- wurtzite GaN, gallium-site tungsten (WGa), charge +2, spin 1/2, about Cs symmetry, nucleus: W with 4 N at 1.91 to 1.94 Å, part of the defect and with the most spin: HSE06 (remark: transition-metal guests' couplings missed their lab check; much of the isotropic part may be the PAW potential's error; the PAW potential made test molecules' isotropic parts too large; the orbital term is left out, and may be large; the isotropic part lacks core polarization; in a test radical the isotropic part was over 25% off the all-electron value) ¹⁸³W isotropic hyperfine coupling constant -120 MHz